compound; space group; system; functional; result
TiSi2; Cmcm, orthorhombic; C at a vacancy trap on the Si sublattice, energetically preferred Si site, 2 Si and 2 Ti in the coordination shell of C; r2SCAN; "C vibrational energy ħω (lowest of three modes, frozen host lattice) 33 meV; second-lowest of the three local vibrational mode energies of C (host atoms fixed) 46 meV; highest C vibrational frequency ħω in the rigid-lattice approximation 60 meV"
NbSi2; P6222, hexagonal; C at an interstitial site (C_{i}), ground-state configuration, C adjacent to 4 Si; r2SCAN; "C vibrational energy ħω (lowest of three modes, frozen host lattice) 48 meV; second-lowest of the three local vibrational mode energies of C (host atoms fixed) 52 meV; highest C vibrational frequency ħω in the rigid-lattice approximation 66 meV"
ZrSi2; Cmcm, orthorhombic; C diffusing interstitially, highest saddle for diffusion along [001], C coordinated by 2 Si and 1 Zr, host Si off lattice sites; r2SCAN; "energy ħω of the lower of the two C modes transverse to the diffusion path (frozen lattice) 53 meV; higher C vibrational frequency ħω normal to the jump path in a rigid host lattice 108 meV"